DFT results

With hybrid DFT (HSE06), we obtain for MnAgGa [P63/mmc, hexagonal] (remark: doubtful) a heat of formation of -0.1 eV atom⁻¹.
With DFT (PBEsol), we obtain for Mg2In2I3BrCl2 [Fmmm] a ⟨ε∞⟩ of 5.380 and a direction-averaged n(0) of 2.320.
Calculations on TaRh2 [Cmcm, orthorhombic] (-1.2% biaxial strain parallel to (010)) with SevenNet-l3i5 (machine-learned potential) yield a strain energy per atom of 3.607 meV per atom and an average in-plane stress (tensile positive) of -3.215 GPa.
With mBEEF, we obtain for ZrTa2MoSi2 [Cm, monoclinic] an electronic density of states near the Fermi level (within about 0.2 eV) of 0.577 states/eV per atom.